{"compound": "ScCrV2O6", "space_group": "P1", "method": "r2SCAN+U and HSE06", "remark": "signs depend on the cell's orientation", "piezoelectric strain coefficient d11 [pC/N]": -2.8, "piezoelectric strain coefficient d12 [pC/N]": 2.6, "piezoelectric strain coefficient d13 [pC/N]": 0.4, "piezoelectric strain coefficient d14 [pC/N]": 3.9, "piezoelectric strain coefficient d15 [pC/N]": 4.4, "piezoelectric strain coefficient d16 [pC/N]": 2.6}
{"compound": "C15 Laves phase BaPd2", "space_group": "Fd-3m", "method": "r²SCAN", "mean Ba on-site force constant [N/m]": 69, "mean Pd on-site force constant [N/m]": 80}